Simulation summary

| Crystal | Space group | Case | Functional | Remark | Result |
|---|---|---|---|---|---|
| neutral Tc atom interacting with a neutral Hf atom in vacuum | - | lowest-energy state found, classical scattering from the repulsive branch, as a function of c.m. collision energy | scalar-relativistic ωB97M-V | not checked against measurements | momentum-transfer cross section at 100 eV 4.59 Å²; momentum-transfer cross section at 300 eV 3.14 Å²; momentum-transfer cross section at 1000 eV 1.88 Å²; momentum-transfer cross section at 3000 eV 1.06 Å² |
| clean AlN(10-10) | - | ordered monolayer of the thiol C18H38S (R-SH → RS* + H*, R = octadecyl, H* on a surface anion), packing density 3.24 molecules/nm², 1 per supercell | optB88-vdW on rev-vdW-DF2 geometries | not checked against measurements | energy of reaction per attached molecule starting from the unfunctionalised substrate and the gas (negative if downhill) -5.04 eV |
| Ge–H bond oxidation in Ge(GeH3)2(OH)-H (germanium cluster model) by aqueous H2O2 | - | oxidation in a single elementary step, 1 molar etchant, 3 more waters included explicitly | ωB97M-V/C-PCM//B3LYP-D4 | this method missed its lab check | relative Gibbs energy of the pre-reactive complex (25 °C, separated reactants as zero) 22.7 kJ/mol; relative Gibbs energy of the post-reaction complex (25 °C, separated reactants as zero) -364.6 kJ/mol |
| the gas-phase dissociation GaMe2(vinyl)⁻ → GaMe(vinyl) + CH3⁻ | - | - | ωB97M-V//ωB97X-D3(BJ) | not checked against measurements; the ion is at best metastable | fragmentation energy at 0 K 3.15 eV |
| a-Si3N4 with 4.3 NH2/nm² and 4.3 NH/nm² | - | reaction Ru(PhEt)(Et-chd) → Ru(PhEt)* + Et-chd (Ru(PhEt)(Et-chd) = (1-ethyl-1,4-cyclohexadiene)(ethylbenzene)ruthenium), lateral cell area: 1.16 nm² | HSE06-D3(BJ)//r2SCAN+rVV10 | r2SCAN+rVV10 missed its lab check on barriers; a lower path may exist; an approximate top, which may be no true saddle; crowded by its periodic images; its edge-sharing tetrahedra may be unusually reactive; one patch of a glass that a learned potential made; the slab has a lower form | E_TS − E_IS, with the adsorbed state as initial state (IS) 1.97 eV |
| reaction Ti(CH3CH(CH3)O)4* → Ti(CH3CH(CH3)O)3(CH3C(CH3)O)* + H* on Si-terminated C54-TiSi2(111) | - | - | rev-vdW-DF2 | this method missed its lab check; DFT didn't follow the whole path | barrier height from the adsorbed reactant to the transition state 1.06 eV; TS energy vs. gas-phase reactant -0.77 eV |
| HI* + O* → OH* + I* on the Si-terminated IrSi(011) surface (b < a < c) | - | - | harmonic transition-state theory on rev-vdW-DF2 | this method missed its lab check on barriers | common logarithm of the rate constant of the forward reaction in s⁻¹ per site, at 200 °C and unit coverages 11.8; common logarithm of the rate constant of the forward reaction in s⁻¹ per site, at 300 °C and unit coverages 12.0; common logarithm of the rate constant of the forward reaction in s⁻¹ per site, at 400 °C and unit coverages 12.1; lg(k_rev/s⁻¹) at 300 °C, site-normalised, unit coverages -8.0 |
| layered Ruddlesden-Popper perovskite Ca2ZrO4 | - | 0% biaxially strained (001) film, orthorhombic Pbca | r2SCAN+rVV10 | not checked against measurements | strain energy relative to the unstrained cell 11.6 meV per formula unit; average in-plane stress (tensile positive) 0.0 GPa |
| neutral P atom interacting with a neutral Mn atom in vacuum | - | lowest-energy state found, with respect to the isolated atoms | scalar-relativistic r2SCAN | not checked against measurements | interatomic potential energy U(r) at r = 1.8 Å -1.009 eV; interatomic potential energy U(r) at r = 2 Å -1.962 eV |
| wurtzite CdS | P63mc | B at the S position (B_S) | r2SCAN+rVV10 | the spin is unsure | unpaired electron number in the q = +3 state 0.0; unpaired electron number in the q = +1 state 0.0; unpaired electron number in the q = -1 state 2; B site-projected magnetic moment inside the PAW augmentation sphere, defect charge -1 0.50 μ_B |
| amorphous HfO2 with a surface OH density of 6.7 nm⁻² | - | B atom (bonded to 3 Cl, and to O of the surface) of intact adsorbed BCl3, 0.84 nm⁻² coverage | r2SCAN ΔSCF on r2SCAN+rVV10 geometries | its lab check passed, but had no case like this; one small patch, and a learned potential made the glass; a bond of the surface opens | B 1s core-electron binding energy (CEBE) from the adsorbate-free substrate's vacuum level on a scale anchored to one measured line 197.41 eV |
| formation of cyclo[C(CHC)CHCHCHCH]* and H* from cyclo[C(CHCH)CHCHCHCH]* on the Co(0001) facet | - | - | RPBE//rev-vdW-DF2 | not checked against measurements | ΔE_r (each adsorbed species calculated separately) 0.03 eV |